Calculated properties

TiPt₂Al in No. 123 / HISS / lowest q = 0 optical phonon frequency ν_opt (minus sign if imaginary) 82.90 cm-1
Ag₂ZnGeTe₄ in No. 121 / r²SCAN / mean atomic volume 30.6 A^3/atom